Task: estimate the r²SCAN molecular dynamics result for the recoil ejection of H3O from the surface of α-cristobalite SiO$_2$(101) with a single-silanol density of 4.9 nm⁻², plus 2.5 HCl/nm² (single-trajectory MD, 1.678 eV outward-normal recoil of the intact H$_3$O, which has no covalent bonds to the surface and its O 0.99 Å below the highest atom, 1.63 nm² cell, 0 K) (remark: may be off, as the trajectory didn't conserve energy well).
Answer: polar emission angle of OH$_2$(ClH) on clearing the surface 29 degrees, in-plane centre-of-mass kinetic energy of the OH$_2$(ClH) group as it comes free 0.08 eV, ro-vibrational KE of OH$_2$(ClH) upon detachment from the surface 0.33 eV, kinetic energy in the slab upon escape of the OH$_2$(ClH) species 0.09 eV and largest displacement of any substrate atom when the OH$_2$(ClH) fragment breaks free of the surface 0.70 Å

Task: estimate the HSE06 ΔSCF on r²SCAN+rVV10 geometries result for a surface Hf atom (bonded to 5 O, and to F of the adsorbate; 1.0 Å below the adsorbate-free surface's top heavy atom) beside the adsorbed product of the step WF5* → WF4* + F* (earlier: WF6 dissociates at its bond to F) on clean monoclinic HfO$_2$(-111) slab (adsorbed at a surface density of 0.76 × 10¹⁴ per cm²) (remark: its lab check passed, but had no case like this; its calibration, in a metal, may not carry over; the product may have lower forms; less sure for a transition metal in a compound).
Answer: binding energy E$_b$ of the hafnium 4f7/2 level with respect to the vacuum level of the surface without adsorbates (calibrated to one measured line) 22.04 eV